{"formula": "CdZnSnO₄", "sg": "Imma", "case": "(010) plane strained biaxially by -1.6%", "xc": "PBEsol", "strain energy [meV atom⁻¹]": 4.843, "⟨σ_∥⟩ (tension positive) [GPa]": -3.593}
{"formula": "In2GaAlSe6", "sg": "R3", "xc": "PBEsol", "density ρ [g/cm^3]": 5.758, "mean nearest-neighbour distance [Å]": 2.574, "lattice parameter a [Å]": 6.654, "lattice parameter c [Å]": 18.05, "mean distance between the selenium site and the 4 closest atoms [Å]": 2.672}